Relaxed structures from a DFT study of Bi on Co's site at the basal ⟨a⟩ edge dislocation in Co (P63/mmc)

They can include metastable forms and reference structures, such as a clean host or a free molecule. Learned potentials proposed many of the starting structures, and made any amorphous part.

The defect in the perfect supercell (BiCo255, net moment 419.4 μB), relaxed in RPBE with the first 22 atoms held:
256
Lattice="20.1267 0 0 10.0633 16.312 0 0 0 8.7151" pbc="T T T"
Co 8.805 6.117 0.726
Co 11.321 6.117 0.726
Co 18.869 10.195 0.726
Co 21.385 10.195 0.726
Co 10.063 0 1.453
Co 10.063 4.078 1.453
Co 20.127 12.234 1.453
Co 10.063 2.039 2.905
Co 10.063 6.117 2.905
Co 20.127 10.195 2.905
Co 20.126 14.273 2.905
Co 8.805 6.117 5.084
Co 11.321 6.117 5.084
Co 18.869 10.195 5.084
Co 21.385 10.195 5.084
Co 10.063 0 5.81
Co 10.063 4.078 5.81
Co 20.127 12.234 5.81
Co 10.063 2.039 7.263
Co 10.063 6.117 7.263
Co 20.127 10.195 7.263
Co 20.126 14.273 7.263
Co 6.305 2.042 0.726
Co 8.81 2.041 0.725
Co 11.317 2.041 0.725
Co 13.823 2.042 0.726
Co 3.804 2.053 0.726
Co 16.324 2.053 0.726
Co 18.805 2.169 0.702
Co 21.45 2.169 0.701
Co 3.781 6.129 0.725
Co 6.292 6.117 0.726
Co 13.835 6.117 0.726
Co 16.346 6.129 0.725
Co 18.865 6.134 0.729
Co 21.39 6.134 0.729
Co 6.283 10.183 0.725
Co 8.801 10.178 0.728
Co 11.326 10.178 0.729
Co 13.845 10.183 0.726
Co 16.356 10.194 0.726
Co 23.898 10.195 0.726
Co 8.741 14.143 0.702
Co 11.387 14.144 0.702
Co 13.868 14.258 0.727
Co 16.369 14.27 0.726
Co 18.874 14.271 0.725
Co 21.38 14.272 0.726
Co 23.886 14.27 0.726
Co 26.386 14.259 0.726
Bi -0.001 -0.001 1.458
Co 2.651 -0.001 1.454
Co 5.068 0 1.452
Co 7.565 0 1.453
Co 12.56 0 1.454
Co 15.057 0 1.452
Co 17.474 -0.001 1.456
Co 2.534 4.107 1.459
Co 5.041 4.085 1.454
Co 7.552 4.079 1.453
Co 12.573 4.079 1.452
Co 15.083 4.085 1.453
Co 17.59 4.107 1.459
Co 20.126 4.113 1.454
Co 7.545 8.15 1.453
Co 10.062 8.149 1.452
Co 12.579 8.15 1.453
Co 5.031 8.156 1.455
Co 15.094 8.156 1.455
Co 17.608 8.162 1.453
Co 20.126 8.162 1.453
Co 22.643 8.161 1.453
Co 10.062 12.199 1.455
Co 12.598 12.204 1.46
Co 15.105 12.226 1.454
Co 17.616 12.232 1.453
Co 22.636 12.232 1.453
Co 25.147 12.226 1.454
Co 27.653 12.204 1.46
Co 2.527 2.047 2.912
Co 5.043 2.042 2.905
Co 7.555 2.04 2.905
Co 12.573 2.04 2.905
Co 15.085 2.042 2.904
Co 17.601 2.047 2.913
Co 5.033 6.118 2.906
Co 7.548 6.114 2.906
Co 12.579 6.114 2.906
Co 15.094 6.118 2.906
Co 17.608 6.136 2.91
Co 20.127 6.134 2.914
Co 22.646 6.136 2.91
Co 7.545 10.176 2.91
Co 10.064 10.178 2.914
Co 12.583 10.175 2.91
Co 15.097 10.193 2.906
Co 17.612 10.198 2.906
Co 22.642 10.198 2.906
Co 25.158 10.193 2.906
Co 12.59 14.264 2.913
Co 15.106 14.269 2.905
Co 17.618 14.272 2.905
Co 22.636 14.272 2.905
Co 25.148 14.269 2.905
Co 27.664 14.264 2.913
Co 20.127 2.166 2.982
Co 10.063 14.145 2.984
Co 3.807 -0.001 3.636
Co 6.307 0 3.632
Co 8.81 0 3.633
Co 11.314 0 3.633
Co 13.818 -0.001 3.632
Co 16.317 0 3.636
Co 3.78 4.082 3.632
Co 6.293 4.078 3.632
Co 8.806 4.078 3.632
Co 11.318 4.078 3.631
Co 13.831 4.078 3.631
Co 16.345 4.082 3.631
Co 18.854 4.106 3.643
Co 21.398 4.106 3.643
Co 6.287 8.149 3.632
Co 8.803 8.149 3.632
Co 11.322 8.149 3.632
Co 13.838 8.149 3.632
Co 16.35 8.161 3.632
Co 18.866 8.162 3.632
Co 21.385 8.163 3.632
Co 23.901 8.161 3.633
Co 8.79 12.205 3.644
Co 11.334 12.205 3.644
Co 13.843 12.229 3.632
Co 16.357 12.233 3.632
Co 18.87 12.233 3.632
Co 21.382 12.234 3.632
Co 23.895 12.233 3.632
Co 26.408 12.229 3.632
Co 1.33 -0.001 3.738
Co 18.795 -0.001 3.738
Co 3.785 2.044 5.083
Co 6.299 2.04 5.083
Co 8.809 2.04 5.083
Co 11.319 2.04 5.083
Co 13.829 2.04 5.083
Co 16.342 2.044 5.083
Co 1.269 2.054 5.112
Co 18.859 2.054 5.113
Co 3.777 6.123 5.084
Co 6.291 6.115 5.084
Co 13.836 6.115 5.084
Co 16.35 6.123 5.084
Co 18.868 6.132 5.094
Co 21.386 6.132 5.094
Co 6.287 10.189 5.084
Co 8.806 10.18 5.094
Co 11.323 10.18 5.095
Co 13.841 10.189 5.085
Co 16.355 10.197 5.084
Co 23.899 10.197 5.084
Co 8.795 14.257 5.114
Co 11.332 14.257 5.114
Co 13.849 14.267 5.084
Co 16.363 14.272 5.083
Co 18.873 14.272 5.083
Co 21.382 14.272 5.083
Co 23.892 14.271 5.083
Co 26.405 14.267 5.083
Co -0.001 0 5.821
Co 2.547 -0.001 5.816
Co 5.052 -0.001 5.81
Co 7.558 0 5.81
Co 12.567 0 5.81
Co 15.073 -0.001 5.81
Co 17.577 0 5.816
Co 2.524 4.093 5.811
Co 5.036 4.08 5.809
Co 7.55 4.078 5.81
Co 12.575 4.078 5.809
Co 15.088 4.08 5.809
Co 17.601 4.093 5.811
Co 20.126 4.091 5.812
Co 7.544 8.149 5.809
Co 10.062 8.147 5.809
Co 12.58 8.149 5.809
Co 5.03 8.156 5.811
Co 15.094 8.156 5.811
Co 17.608 8.162 5.809
Co 20.125 8.165 5.809
Co 22.643 8.162 5.809
Co 7.538 12.218 5.81
Co 10.062 12.22 5.812
Co 12.587 12.219 5.811
Co 15.1 12.231 5.81
Co 17.614 12.233 5.81
Co 22.638 12.233 5.809
Co 25.152 12.231 5.809
Co 5.048 2.044 7.261
Co 7.556 2.041 7.262
Co 12.572 2.041 7.261
Co 15.081 2.044 7.262
Co 2.543 2.055 7.259
Co 17.585 2.055 7.259
Co 20.127 2.05 7.274
Co 5.036 6.118 7.261
Co 7.549 6.114 7.263
Co 12.578 6.114 7.263
Co 15.091 6.118 7.262
Co 17.604 6.132 7.265
Co 20.127 6.137 7.268
Co 22.651 6.132 7.265
Co 7.541 10.18 7.264
Co 10.064 10.174 7.268
Co 12.588 10.18 7.265
Co 15.1 10.193 7.262
Co 17.613 10.198 7.263
Co 22.642 10.198 7.263
Co 25.155 10.193 7.261
Co 10.064 14.263 7.274
Co 12.606 14.257 7.26
Co 15.111 14.268 7.262
Co 17.619 14.272 7.261
Co 22.634 14.271 7.261
Co 25.144 14.268 7.262
Co 27.648 14.257 7.26
Co 1.332 0.001 7.895
Co 18.794 0 7.895
Co 3.816 0 7.985
Co 6.309 0 7.988
Co 8.81 0 7.989
Co 11.314 0 7.988
Co 13.815 -0.001 7.988
Co 16.309 -0.001 7.985
Co 3.781 4.089 7.99
Co 6.294 4.08 7.989
Co 8.807 4.079 7.989
Co 11.318 4.079 7.988
Co 13.83 4.08 7.988
Co 16.344 4.09 7.99
Co 18.862 4.108 7.975
Co 21.39 4.108 7.975
Co 8.803 8.149 7.987
Co 11.321 8.148 7.987
Co 6.287 8.151 7.989
Co 13.838 8.151 7.989
Co 16.35 8.161 7.989
Co 18.867 8.162 7.987
Co 21.385 8.163 7.988
Co 23.901 8.16 7.989
Co 8.798 12.204 7.976
Co 11.326 12.204 7.976
Co 13.844 12.222 7.991
Co 16.358 12.232 7.989
Co 18.87 12.233 7.989
Co 21.381 12.233 7.989
Co 23.894 12.232 7.988
Co 26.407 12.222 7.99
